1. SrZn2N2 [P-3m1], temperature: 300 K: r2SCAN meta-GGA upper cut-off frequency enclosing 50% of the integrated spectral thermal conductivity κ(ω) for 100 nm grains 111 cm^-1, upper cut-off frequency enclosing 90% of the integrated spectral thermal conductivity κ(ω) for 100 nm grains 185 cm^-1